Computed values

At the r2SCAN level, monoclinic Ti6FeCo (space group C2/m) shows a unit-cell parameter a of 5.341 Å, a lattice constant b of 8.885 Å, a lattice parameter c of 3.032 Å, a crystallographic density Dx of 5.638 g cm⁻³, an average nearest-neighbor distance ⟨dNN⟩ of 2.535 Å and an average distance between Fe and its 8 nearest neighbours of 2.576 Å.

At the r2SCAN level, Fe incorporated on the Si sublattice (Fe_Si) in A15 trimolybdenum silicide (space group Pm-3n) (1 of 8 replaced) shows a unit-cell parameter a of 4.889 Å, a doped-site bond distance d_avg, averaged over the 12 nearest neighbours of 2.738 Å and a volume change per atom of 0.246 %.